Computed values

formula & space group & functional & remark & bulk modulus [GPa] \\
\hline
AlGa$_{2}$Co$_{3}$ & P4/mmm & HSE & - & 205 \\
ZnHgCd$_{2}$Te$_{4}$ & Amm2 & PET-OMAD-S (machine-learned potential) & - & 42 \\
CdRbAs & P4/nmm & PET-MAD-S 1.6 (machine-learned potential) & - & 25 \\
PtSrBa & I4mm & PET-MAD-S 1.6 (machine-learned potential) & - & 26 \\
InAlAg$_{2}$SeS$_{3}$ & P1 & SevenNet-0+D3(BJ) (machine-learned potential) & - & 57 \\
K$_{3}$HCl$_{2}$ & P$\bar{3}$m1 & GGA-PBEsol & - & 16 \\
ZnZrY$_{2}$ & P4mm & GGA-PBEsol & - & 59 \\
GaBiO4 & Cmmm & HISS & - & 213 \\
VAl & Cmmm & PET-OMAD-S (machine-learned potential) & doubtful: it relaxed to a cell whose proportions differ from the given one's by over 8% & 145 \\
Al$_{4}$CuIr & R$\bar{3}$m & HSE & - & 111 \\
Cu$_{3}$Li$_{5}$ & P4/mmm & GGA-PBEsol & - & 37 \\
PdIrZr$_{6}$ & I4/mmm & GGA-PBEsol & - & 128 \\
PdNbTa & P4/nmm & PET-MAD-S 1.6 (machine-learned potential) & - & 153 \\
AuIr$_{4}$Lu & F$\bar{4}$3m & MACE-MPA-0 (machine-learned potential) & - & 208 \\
Zn$_{5}$YSb & P4/mmm & SevenNet-0 (machine-learned potential) & - & 55 \\
Mo$_{5}$Nb$_{3}$ & C2 & GGA-PBEsol & - & 243 \\
SnZrO$_{4}$ & I4$_{1}$md & r²SCAN & - & 209 \\
Mo$_{2}$W$_{2}$Te$_{3}$S$_{3}$Se$_{2}$ & Pm & rVV10 & doubtful: it relaxed to a cell whose proportions differ from the given one's by over 8% & 47 \\
Ti2AgAl3 & Cmmm & HSE & - & 117 \\
Cu$_{3}$PS$_{4}$ & P$\bar{4}$3m & HSE & - & 77 \\
Li$_{3}$POSe$_{3}$ & Cm & MACE-MPA-0 (machine-learned potential) & - & 31 \\
Pb$_{2}$Cd$_{3}$MgO$_{8}$ & R$\bar{3}$m & PET-OMat-S+D3(BJ) (machine-learned potential) & - & 119 \\
CoWGe & P6$_{3}$mc & GGA-PBEsol & - & 221 \\
Ge2S3Se & Pm & rVV10 & - & 39 \\